DFT results

Within r2SCAN+rVV10, PtIn2Se5 in P-1 is found to have a density of 6.91 g/cm³, an energy above competing phases of 83 meV/atom and a cohesive energy of 3.62 eV/atom.
Within r2SCAN+U, Lu2NiO5 in C2/m is found to have a calculated band gap of 0.2 eV.
CrFeO9PRbTlV in C2/m was studied in r2SCAN meta-GGA, where its density equals 4.69 g/cm³, its energy above competing phases equals 24 meV/atom and its cohesive energy equals 5.18 eV/atom.
Within r2SCAN meta-GGA, Co8Mn3Si4Ti in Pm-3m is found to have a volume of 11 Å³/atom.
BaIn2Pt5 in C2/m was studied in r2SCAN meta-GGA, where its volume equals 20 Å³/atom.
Within r2SCAN meta-GGA, Cd3IrO6 in R3 is found to have a volume of 13 Å³/atom.
Sb3Te7 in C2 was studied in r2SCAN+rVV10, where its formation energy equals -0.1 eV/atom.
Within r2SCAN+U+rVV10, F4Mo in Fdd2 is found to have a bulk modulus of 31 GPa.
Mn2TiW2 in R-3m was studied in r2SCAN meta-GGA, where its largest atomic moment equals 2.75 μB, its magnetisation equals 0.00 T, its size of the spin polarisation at Fermi level equals 0.00 % and its lead of parallel spins over the best other order equals -92 meV per magnetic atom.
Within r2SCAN+rVV10, Mn2GeSe5 in P-3m1 is found to have a density of 5.12 g/cm³, an energy above competing phases of 94 meV/atom, a cohesive energy of 3.57 eV/atom and a states at Fermi level of 0.19 per eV per atom.
ZrAl3-type Pd3Tl was studied in r2SCAN meta-GGA, where its density equals 13.15 g/cm³, its energy above competing phases equals -30 meV/atom, its cohesive energy equals 3.84 eV/atom and its states at Fermi level equals 0.20 per eV per atom.
Within r2SCAN+rVV10, Mg2Ga2PN5 in Cmc21 is found to have a volume of 11 Å³/atom.
TiFe2Zn in Fm-3m (j: 1.0, double counting: fixed, bands: r2scan, kelvin: 600) was studied in r2SCAN+DMFT at 600 K with J = 1 eV and a fixed double counting, where its magnetic ions' share of the states at the poorer edge of the gap by DMFT, taken as 0 if there is no gap or a wide band sets it equals 0.00 %.
BeO7Si2Sr2 in P-421m was studied in r2SCAN meta-GGA, where its calculated band gap equals 5.7 eV.
Within PET-MAD, harmonic, on a structure that the potential relaxed and DFT didn't, IrRuSn6 in P-1 is found to have a lowest optical phonon at Γ (negative if imaginary) by a learned potential of 15 cm⁻¹, a highest phonon at Γ without the LO shift by a learned potential of 220 cm⁻¹, a lowest phonon among the waves that double the cell (negative if imaginary) by a learned potential of -6 cm⁻¹ and a top of the phonon spectrum by a learned potential of 224 cm⁻¹.
Mo4C in Pmn21 was studied in r2SCAN meta-GGA, where its formation energy equals 0.0 eV/atom.